Crystal & System & Functional & Remark & N 1s BE shift vs. N bonded to 2 C and Zr in TDMAZ vapor [eV] & Nitrogen 1s binding-energy shift due to initial-state effects, relative to N bonded to 2 C and Zr in an isolated TDMAZr molecule [eV] & Final-state (screening) part of the N 1s shift (relative to N bonded to 2 C and Zr in gaseous Zr(NMe2)4) [eV] \\
\hline
amorphous SiO$_{2}$ with 4.1 OH groups/nm² & N atom (in C8H26N4Zr; bonded to H, 2 C and Zr; donating an H bond to O; one of 2 alike) of reacted Zr(NMe2)4 (turned into C8H26N4Zr (with H2 from the slab, on O)), coverage 0.69 per nm² & r²SCAN ΔSCF on r²SCAN+rVV10 geometries & not checked against measurements; one small patch, and a learned potential made the glass; the surface is metastable, as it has a lower form; other products may be lower & 2.52 & 2.57 & -0.05 \\